DFT results

reaction Rh(Cp)* → Rh(cyclo[CCHCHCHCH])* + H* on Al/Rh-terminated RhAl(110) precovered with 3.0 Cl per nm², 1.01 nm² cell by RPBE//rev-vdW-DF2 (remark: it binds differently on the clean surface) => ETS(covered) − ETS(clean), both relative to the gas phase 0.12 eV
aluminum nitride (AlN), B_Al-N_i associate, charge +1, spin 1, about Cs symmetry, nucleus: Al with 4 N at 1.84 to 1.89 Å, 2.66 Å from the atom with the most spin, mean of 2 alike by r²SCAN on HSE06 geometries (remark: the ground state is unsure; the isotropic part lacks core polarization) => a_iso(²⁷Al) 26.9 MHz, ²⁷Al anisotropic hyperfine constant b (A∥ = a + 2b) 4.23 MHz
(001)-oriented polar orthorhombic HfO2 (space group Pca2_1) between short-circuited (110)-oriented molybdenum electrodes, 8 cation planes thick, bcc Mo strained to fit the film, abrupt single-domain model, polarization counted from cubic fluorite, with 1/2 O removed and 1/2 N added for each outermost cation at its top interface, polarized away from the top interface, planes counted from the interface that the polarization points away from by r²SCAN+rVV10 (remark: not checked against measurements) => local cation–anion polar displacement normal to the interface at cation plane 2 0.28 Å, local cation–anion polar displacement normal to the interface at cation plane 3 0.29 Å, local cation–anion polar displacement normal to the interface at cation plane 4 0.30 Å, local cation–anion polar displacement normal to the interface at cation plane 5 0.30 Å, local cation–anion polar displacement normal to the interface at cation plane 6 0.30 Å, local cation–anion polar displacement normal to the interface at cation plane 7 0.31 Å
Si–Ge scission in SiGe by F⁻(aq) with NH4⁺(aq) (cluster model: SiH2(GeH3)-GeH3), 3 further explicit waters, etchant at 1 mol/L, its parts already together, associative path by ωB97M-V/SMD//B3LYP-D4 (remark: this method missed its lab check; no saddle was found, so a constrained structure stands in for it) => ΔG(isolated reactants → TS3) at 25 °C with the Si-O bond forming in TS3 70.9 kJ mol⁻¹
4H-SiC, O_C-Ti_Si associate, 4H polytype, charge -1, spin 1/2, on the hexagonal site of C and the quasi-cubic site of Si, about Cs symmetry, nucleus: Ti with 1 O at 2.04 Å, 3 C at 2.07 to 2.30 Å and 1 Si at 2.61 Å, part of the defect and with the most spin by r²SCAN on HSE06 geometries (remark: transition-metal guests' couplings missed their lab check; much of the isotropic part may be the PAW potential's error; the orbital term is left out, and may be large; in a test radical the isotropic part was over 25% off the all-electron value) => A_iso(⁴⁷Ti) 0.82 MHz
a-In-Zn-O (In:Zn = 2:1) containing an Cl_i defect, Fermi level at the conduction band minimum, against ½Cl2 by DD-PBE0 (remark: a learned potential made the glass; not checked against measurements) => std. dev. of formation energy over sites, q = -1 0.26 eV
pristine rutile TiO2(110), reaction Ti* + 4 iPrOH(g) → Ti vacancy holding 4 H + Ti(OiPr)4(g) at a top Ti atom (originally bonded to 5 O), 1.15 nm² cell by HSE06-D3(BJ)//r²SCAN+rVV10 (remark: r2SCAN+rVV10 missed its lab check on which materials etch; sensitive to the slab's thickness) => overall reaction energy per removed atom -0.81 eV
interstitial atom of Ti sitting inside the free-standing TiS3 monolayer by r²SCAN+rVV10 (remark: depends on the cell's size; a carrier spreads over the cell; the same atoms are lower as another defect; such values missed their lab check) => (1+/2+) thermodynamic transition level above the valence band edge -0.31 eV, (1+/2+) thermodynamic transition level below the conduction band edge 0.83 eV, position of the +2/+1 defect transition level relative to E_vac -5.90 eV
β-Si3N4, B_Si, neutral, 1 unpaired electron, averaged over directions by PBEsol (partly with r²SCAN force constants) + T-matrix and Boltzmann transport (remark: the same calculation in r2SCAN missed its lab check; leaves out scattering by the defect's spin or reorientation; this method makes the pure crystal's conductivity far too high; a defect's relative effect may be much too large; sensitive to a small gap between the defect's levels) => defect concentration giving ΔκL/κL,0 = −10% at 300 K 2.7e+19 cm⁻³, defect concentration giving ΔκL/κL,0 = −50% at 300 K 3.8e+20 cm⁻³
amorphous In-Ga oxide (In:Ga = 1:1), In atom (with a share of the trapped electrons; neighbours O at 2.15, 2.17, 2.18 and 2.23 Å; nearest metal In at 2.96 Å; 3.28 Å from the defect) at interstitial H (charge -1; as a hydroxyl; nearest metals Ga at 2.4 Å, In at 2.5 Å, In at 2.6 Å, Ga at 3.1 Å and In at 3.2 Å) by HSE06 on r²SCAN geometries (remark: such values missed their lab check, which had only other elements; a learned potential made the glass; metals trap two of the electrons, and in HSE06 such forms are almost never as stable as charge +1; includes a lasting rearrangement of the glass) => ¹¹⁵In nuclear quadrupole coupling constant (C_Q) 193 MHz, asymmetry parameter η of the electric field gradient tensor 0.27
bixbyite In2O3 [#206], Zr_In-O_i associate, charge 0, spin 1/2, on the In site with 6 O at a mean 2.19 Å, about C1 symmetry, nucleus: Zr with 7 O at 2.01 to 2.23 Å, part of the defect, 2.01 Å from the atom with the most spin by r²SCAN on HSE06 geometries (remark: this charge is never the stable one; the isotropic part is numerically unsure by about 3 MHz; the isotropic part lacks core polarization; in a test radical the isotropic part was over 25% off the all-electron value) => ⁹¹Zr isotropic hyperfine coupling constant 11.8 MHz
Ge(111), with one H on each top Ge atom, etch step (*Ge)SiH3 + HCl(g) → *GeH + SiH3Cl(g) (HCl breaking the last Si-Ge back bond), 1.25 nm² cell by r²SCAN+rVV10 (remark: this method missed its lab check on barriers) => ΔE‡ relative to the adsorbed reactants 1.32 eV, ETS (relative to separated reactants) 1.16 eV, energy barrier for the back reaction from the adsorbed product complex 1.83 eV, overall energy barrier (largest increase from any state to a subsequent one, including desorption) 1.32 eV
HfS2 (P-3m1) with 4.17% of the Hf sites occupied by V (6.2×10²⁰ cm⁻³), bulk layered crystal, periodic array of neutral dopants, at the undoped r2SCAN+rVV10 lattice, no spin-orbit coupling by TASK on r²SCAN+rVV10 geometries (remark: not checked against measurements) => change in VBM energy due to doping, with the host atom cores as reference 0.023 eV, Bloch spectral weight of the VB edge 99 %, V contribution to the valence band maximum 0.2 %, VBM spin splitting (minority − majority) -0.016 eV, shift of the conduction band minimum on doping, referenced to the host atomic cores 0.002 eV, spectral weight retained by the conduction band edge 78 %
amorphous Ga2O3, Ga atom (neighbours O at 1.86, 1.88, 1.88 and 1.90 Å; nearest metal Ga at 2.89 Å; 4.12 Å from the defect) at an O vacancy with one H 2.1 Å away (charge 0; as H on metal; the missing O was bonded to 2 Ga; the metals nearest to the vacant site are Ga at 1.2 Å, Ga at 2.2 Å, Ga at 3.2 Å, Ga at 3.5 Å and Ga at 3.5 Å) by HSE06 on r²SCAN geometries (remark: a learned potential made the glass; this form is never the stable one in HSE06) => s-channel spin population in the atom's projector augmented-wave sphere 0.004 electrons, p component of the local spin magnetization in the PAW sphere 0.004 electrons, d-orbital spin population in the atom's PAW sphere 0.000 electrons
polar orthorhombic (Pca21) Hf0.25Zr0.75O2 with Si on 6.25% of the cation sites, stress-free, one quasi-random Zr23Hf7Si2O64 cell by r2SCAN (remark: not checked against measurements; a more distorted form of the stress-free polar phase is lower) => unit-cell edge length a 5.319 Å, b-axis lattice parameter 5.030 Å, unit-cell parameter c 5.061 Å
Si0.5Ge0.5(100): OH on each dimer Si, H on each dimer Ge, on alternate sides of the row, etch step (*GeH)(*Si)2Si(OH) + HBr(g) → (*GeH)(*Si)SiBr(OH) + *SiH (HBr breaking the Si-Si back bond), at a site where one Si atom starts bonded to O at 1.66, Si at 2.35, Si at 2.37, Ge at 2.47 Å, 1.22 nm² cell by ωB97M-V//r²SCAN+rVV10 (remark: r2SCAN+rVV10 missed its lab check on barriers; a lower path may exist; one random arrangement of the alloy; other bonds change too) => intrinsic barrier from the adsorbed state 1.39 eV, ETS relative to the separated reactants 1.02 eV, reverse barrier 1.66 eV
amorphous mixed oxide of indium, gallium and zinc in the atomic proportions 5:1:3, Zn atom (bonded to 4 O; 2.54 Å from the defect) at interstitial H (charge -1; as a hydroxyl; nearest metals Zn at 2.5 Å, Zn at 2.8 Å, In at 2.8 Å, In at 2.8 Å and Zn at 2.8 Å) by r2SCAN (remark: such values missed their lab check; a learned potential made the glass; it may ionize in a larger cell; metals trap two of the electrons, and in HSE06 such forms are almost never as stable as charge +1; includes a lasting rearrangement of the glass) => nuclear quadrupole coupling constant C_Q of ⁶⁷Zn 26.2 MHz, asymmetry parameter η of the electric field gradient tensor 0.12
alpha-Co, Ga_Co-V_Co associate, in the lowest form on its migration path by PBEsol (remark: a rival form or path lies close; the same calculation in RPBE missed its lab check) => lowest eigenvalue of the elastic dipole tensor (positive for lattice expansion) -3.1 eV, P2, elastic dipole tensor eigenvalue with P1 ≤ P2 ≤ P3 (positive for expansion) -1.9 eV, largest principal value of the elastic dipole tensor (positive for lattice expansion) -1.0 eV
amorphous In-Zn oxide (In:Zn = 1:5), Zn atom (bonded to 5 O; 2.55 Å from the defect) at interstitial H (charge +1; as a hydroxyl; nearest metals Zn at 2.4 Å, Zn at 2.5 Å, Zn at 2.5 Å, Zn at 2.6 Å and Zn at 2.6 Å) by r2SCAN (remark: not checked against measurements; a learned potential made the glass; includes a lasting rearrangement of the glass; without the cell's charged background, about 0.2 eV higher per unit of positive charge; with the core hole its sign may differ) => initial-state zinc 1s core-electron binding energy minus its mean value in the film without defects -0.19 eV, initial-state zinc 1s core-electron binding energy minus that of the same atom without the defect 0.05 eV
amorphous mixed oxide of indium, gallium and zinc in the atomic proportions 1:4:1, H atom (nearest O at 0.966 and 2.48 Å; its O has Ga at 1.94 Å (which has 6 O), In at 2.28 Å (6 O)) at an O vacancy with one H 3.0 Å away (charge 0; as a hydroxyl; the missing O was bonded to 1 In and 2 Ga; the metals nearest to the vacant site are Ga at 1.4 Å, In at 1.7 Å, Ga at 1.7 Å, Ga at 3.3 Å and Ga at 3.4 Å) by LAK on r²SCAN geometries (remark: a learned potential made the glass; it may ionize in a larger cell) => s-channel spin population in the atom's projector augmented-wave sphere 0.000 electrons
unsupported 6-cation-layer (100) slab cleaved from ferroelectric o-ZrO2 (Pca21), polar axis c, 1×2 cell, bare, doped with 1 Ca for Zr and 1 O vacancy per 51 Å² cell, dopants in the outermost cation layer by one-shot HSE06 on r²SCAN+rVV10 orbitals and geometries (remark: not checked against measurements; the doped film is only metastable; the k-mesh can miss a band edge) => ionisation potential of the dopant-side surface 7.67 eV, ionization potential on the side away from the dopants 8.36 eV, electron affinity (EA) at the face closest to the dopants 2.45 eV, EA (far face) 3.14 eV, theoretical band gap (counting any surface states) 5.22 eV
AuAl2 [Fm-3m], Os migration by the vacancy mechanism, on Al's site, paired with a vacancy of Al by optB86b-vdW on r²SCAN geometries (remark: not checked against measurements; activation energies built on it missed their lab check) => activation energy for migration in three dimensions 2.32 eV, highest saddle-point energy for solute jumps, relative to the most stable solute–vacancy pair 2.32 eV
unsupported 6-cation-layer Hf0.5Zr0.5O2 (101) slab cleaved from the tetragonal P42/nmc phase, indexed on a 3.6 × 3.6 × 5.2 Å cell, Hf and Zr in alternate planes, bare, doped with 1 Ce for Hf per 45 Å² cell, dopants in the second cation layer by r²SCAN+rVV10 (remark: this method missed its lab check) => segregation energy per Ce atom from the film center, negative if favored 0.057 eV per Ce
a-Ga-Zn-O (cation ratio Ga:Zn = 1:1), H atom (neighbours Zn at 1.65 Å (which has 4 O), Zn at 1.82 Å (4 O); nearest O at 2.68 and 2.72 Å) at interstitial H (charge -1; as H on metal; nearest metals Zn at 1.7 Å, Zn at 1.8 Å, Ga at 3.0 Å, Ga at 3.1 Å and Ga at 3.1 Å) by HSE06 on r²SCAN geometries (remark: such values missed their lab check, which had only other elements; a learned potential made the glass; usually not the lowest form at this charge) => ²H quadrupole coupling C_Q (eQV_zz/h) 0.069 MHz, asymmetry parameter η of the electric field gradient tensor 0.11
GaN with dual cation substitution by Mg (8.33%) and Si (8.33%) in the layered-hexagonal (h-BN-type) phase, layers held planar, clamped to the wurtzite phase's (0001) plane at 0% biaxial strain, one quasi-random Ga40Mg4Si4N48 cell by LDA (remark: not checked against measurements) => unit-cell edge length a 3.146 Å, unit-cell parameter c 4.909 Å
OH-terminated m-ZrO2(-111) (4.5 bridging OH nm⁻²), surface O atom (bonded to Zr, and to Si of the adsorbate; 0.4 Å above the adsorbate-free surface's top heavy atom) beside the adsorbed product of the step O-H* + SiH2Cl2 → O-SiH2Cl* + HCl, coverage 0.75 per nm² by HSE06 ΔSCF on r²SCAN+rVV10 geometries (remark: its lab check passed, but had no case like this; the product may have lower forms) => EB(O 1s) (adsorbate-free surface E_vac = 0, calibrated to one experimental line) 534.79 eV, O 1s BE shift from the substrate signal 0.16 eV
(41-52) twin interface in WC-type TaN by PBEsol + Landauer transport (remark: the same calculation in r2SCAN missed its lab check on pure metals' clean boundaries; a lower structure may exist; sensitive to the cell, as the crystal has few channels) => area-specific resistance 60.9 fΩ m², electron reflection coefficient R (mean) 72.8 %, G/A (Landauer) 0.01195 ×10¹⁵ S/m²
C interstitial at the coincidence-site-lattice interface between IrAl(110) and O-terminated α-SiO2(0001) (quartz), most stable interstitial site, one solute atom per 1.27 nm², matched at 10:6 surface cells, rotated by 0°, SiO2 strained by 1.4% and -0.6% by r2SCAN (remark: not checked against measurements; an idealized interface, with no sites tried inside the SiO2; the partner has distorted; the host has moments that may be an artifact) => interstitial segregation energy with respect to bulk IrAl (negative if segregation is exothermic) -4.97 eV
cubic Y2O3 [#206], Si_Y-V_O associate, charge +2, spin 1/2, on the Y site with 6 O at a mean 2.28 Å, about C1 symmetry, nucleus: Si with 4 O at 1.68 to 1.69 Å, part of the defect, 3.74 Å from the atom with the most spin by PBEsol on HSE06 geometries => site spin magnetisation (Voronoi-cell integration) 0.010 electrons
a-Ga-Zn-O (cation ratio Ga:Zn = 2:1), O atom (bonded to 1 Ga and 2 Zn; 3.15 Å from the defect) at interstitial H (charge -1; as H on metal; nearest metals Zn at 1.6 Å, Ga at 1.9 Å, Ga at 2.9 Å, Ga at 2.9 Å and Ga at 3.0 Å) by HSE06 on r²SCAN geometries (remark: such values missed their lab check; a learned potential made the glass; usually not the lowest form at this charge) => ¹⁷O quadrupolar coupling constant C_Q 4.91 MHz
BaF2(111) surface, reaction Ba* + 2 F* + 2 pyridine(g) → Ba vacancy + BaF2(py)2(g) (py = pyridine) at a top Ba atom (originally bonded to 7 F), 1.48 nm² cell by r²SCAN+rVV10 (remark: not checked against measurements) => overall reaction energy per removed atom 4.54 eV
MoO2Cl2 adsorbed on GaN(10-10), with one NH2 on each top Ga and one H on each top N, coverage 1.01 per nm², intact by r²SCAN+rVV10 => surface deformation energy 1.02 eV, molecular deformation energy on adsorption 1.53 eV, E_int between the deformed adsorbate and surface -4.29 eV, adsorption energy contribution from nonlocal vdW correlation -0.44 eV, zero-point energy change upon adsorption (ΔZPE) 0.02 eV, largest harmonic wavenumber of the adsorbed species 997 cm-1